Calculated properties

Formula & Symmetry & System & Theory & Result \\
\hline
Pb8SSe7 & Pmmm & neutral S-on-Se antisite (site 3 of 4), 32-atom cell & r2SCAN+rVV10 & calculated largest spacing between adjacent energy levels near the Fermi level 0.541 eV; calculated electronic gap between occupied and empty levels 0.541 eV \\
rhombohedral BaIrIn$_{2}$ intermetallic & R3m, rhombohedral & (11$\bar{2}$0) slab, 9.3 Å thick & DFT (LDA) & electronic density of states near the Fermi level (within about 0.2 eV) 0.803 states/eV per atom \\
trigonal tungsten molybdenum vanadium selenide WMo$_{2}$VSe$_{8}$ & P3m1, trigonal & - & PBEsol+DMFT & largest paramagnetic-state d-shell local moment at long times 0.588 μ_B; largest instantaneous d-shell magnetic moment 1.878 μ_B \\
tetragonal ordered W$_{0.625}$Mo$_{0.375}$ & P4/mmm, tetragonal & - & HISS & electronic density of states near the Fermi level (within about 0.4 eV) 0.338 states/eV per atom \\